Ru(101̄1) with adsorbed cyclo-C(CH)CH(O)CHCCCH
functional: r2SCAN+rVV10//rev-vdW-DF2
remark: the same calculation in rev-vdW-DF2 missed its lab check
formation energy (against CH4(g), H2O(g) and H2(g)): 7.45 eV

amorphous InGaZnO₄ (a-InGaZnO₄), O atom (bonded to 2 Ga and 1 Zn; 3.00 Å from the defect) at interstitial H (charge +1; as a hydroxyl; nearest metals In at 2.6 Å, Ga at 2.7 Å, Zn at 2.7 Å, Zn at 2.8 Å and Ga at 3.0 Å)
functional: DFT-r2SCAN
remark: such values missed their lab check; a learned potential made the glass
quadrupole coupling C_Q of ¹⁷O: 5.08 MHz
field-gradient asymmetry η: 0.28

methylated amorphous SiO2 (a model of SiOCH), with 2.8 Si-CH3 and 1.4 OH per nm², (benzene)(1,3-cyclohexadiene)ruthenium adsorbed on a full inhibitor layer of bis(dimethylamino)dimethylsilane (bound by SiMe2(NMe2)2 + H* → SiC4H12N* + C2H7N; 0.7 per nm²), 1.45 nm² cell
functional: transition-state theory on ωB97M-V//r2SCAN+rVV10
remark: not checked against measurements; one patch of a glass that a learned potential made; the slab may have a lower form; with estimated vibrations
Arrhenius activation energy of molecular desorption (250 °C): 0.66 eV
log10 of the rate constant of molecular desorption in s⁻¹ (150 °C): 10.1
log10 of the rate constant of molecular desorption in s⁻¹ (250 °C): 11.6
log10 of the rate constant of molecular desorption in s⁻¹ (350 °C): 12.6

Pca2_1 HfO₂ (101) slab in vacuum (8 cation layers), P ∥ c, 3 × (O → 2 F) per face, 36 Å² cell
functional: r2SCAN+rVV10
remark: not checked against measurements; it may have no barrier to the lower form; only metastable
mean bond length of F bound to 3 cations (inside the film): 2.25 Å
mean Bader charge of F bound to 3 cations (inside the film): -0.79 e
mean bond length of F bound to 4 cations (inside the film): 2.38 Å
mean Bader charge of F bound to 4 cations (inside the film): -0.80 e

half-monolayer (2×1) phase of O in triply coordinated sites on Mo(110), surface Mo atom (bonded to H, O and 10 Mo; 1.2 Å below the adsorbate-free surface's top heavy atom) beside reacted EtSH (split into C2H5S (on Mo) and H (on Mo)), at a coverage of 0.89/nm²
functional: r2SCAN+rVV10
remark: other products may be lower
bond length Mo-H: 1.98 Å
bond length Mo-O: 2.04 Å
shortest bond length Mo-Mo: 2.60 Å
longest bond length Mo-Mo: 3.20 Å